[r²SCAN ΔSCF on r²SCAN+rVV10 geometries] hydroxyl-covered monoclinic HfO2(-111) with OH densities of 2.3 nm⁻² (terminal) and 2.3 nm⁻² (bridging), Hf atom (in C2H7HfO3; bonded to 3 O, and to 2 O of the surface) of the adsorbed product of the step O-Hf(OMe)3* + H2O → O-Hf(OH)(OMe)2* + MeOH (earlier: Hf(OMe)4 monomer binds at O-H and loses OMe as MeOH), adsorbed at a surface density of 0.76 × 10¹⁴ per cm² (remark: its lab check passed, but had no case like this; the product may have lower forms; less sure for a transition metal in a compound): core-level Hf 4f7/2 binding-energy shift (relative to the substrate's own line) = 0.15 eV, initial-state part of the Hf 4f7/2 shift (relative to the substrate's own line) = -0.31 eV, final-state (screening) part of the Hf 4f7/2 shift (relative to the substrate's own line) = 0.46 eV
[HSE06 ΔSCF on r²SCAN+rVV10 geometries] low-cristobalite SiO2 (101) facet terminated by single silanols at 4.9/nm², Hf atom (in C6H15HfO3; bonded to 3 O, and to 2 O of the surface) of the adsorbed product of the step O-H* + Hf(OEt)4 → O-Hf(OEt)3* + EtOH, adsorbed at a surface density of 0.61 × 10¹⁴ per cm² (remark: not checked against measurements; the product may have lower forms; less sure for a transition metal in a compound): core-level Hf 4f7/2 binding-energy shift (relative to Hf bonded to 4 O in gaseous Hf(OEt)4) = 0.37 eV
[r²SCAN ΔSCF on r²SCAN+rVV10 geometries] β-Si3N4(0001) (6.0 NH2/nm², 6.0 NH/nm²), Hf atom (in Cl2Hf; bonded to 2 Cl, and to 4 N of the surface) of the adsorbed product of the step N-H* + N-HfCl3* → (N)2HfCl2* + HCl (earlier: HfCl4 binds at N-H and loses Cl as HCl), adsorbed at a surface density of 0.67 × 10¹⁴ per cm² (remark: not checked against measurements; the product may have lower forms; less sure for a transition metal in a compound): core-level Hf 4f7/2 binding-energy shift (relative to Hf bonded to 4 Cl in gaseous HfCl4) = -4.17 eV, initial-state part of the Hf 4f7/2 shift (relative to Hf bonded to 4 Cl in gaseous HfCl4) = -2.85 eV, final-state (screening) part of the Hf 4f7/2 shift (relative to Hf bonded to 4 Cl in gaseous HfCl4) = -1.32 eV
[r²SCAN ΔSCF on r²SCAN+rVV10 geometries] bare Mo(110), Hf atom (in Cl3Hf; bonded to 3 Cl, and to 4 Mo of the surface) of the adsorbed product of the step HfCl4 → HfCl3* + Cl*, coverage 0.89 per nm² (remark: not checked against measurements; the product may have lower forms; less sure for a transition metal in a compound): core-level Hf 4f7/2 binding-energy shift (relative to Hf bonded to 4 Cl in gaseous HfCl4, after adding the adsorbate-free surface's work function) = -4.19 eV, initial-state part of the Hf 4f7/2 shift (relative to Hf bonded to 4 Cl in gaseous HfCl4, after adding the adsorbate-free surface's work function) = -1.03 eV, final-state (screening) part of the Hf 4f7/2 shift (relative to Hf bonded to 4 Cl in gaseous HfCl4, after adding the adsorbate-free surface's work function) = -3.16 eV